Computed values

Task: estimate the PBEsol result for Pb₆SSe₅ (C2/m) (-1% (100) biaxial strain) (remark: without LO-TO splitting).
Answer: highest-frequency Γ mode without LO–TO splitting 170 cm⁻¹

Task: estimate the HSE06 result for Na2LiI3Br6 (C2/m).
Answer: conduction-band effective mass 0.39 m_0

Task: estimate the B1WC result for As2SSe2 (R-3m) (-1.5% biaxial strain in the (0001) plane).
Answer: calculated minimum direct band gap 1.129 eV

Task: estimate the PET-OMAD-S (machine-learned potential) result for ordered Ga₀.₄Al₀.₆P₀.₄Sb₀.₆ (R3m).
Answer: E_f -0.22 eV/atom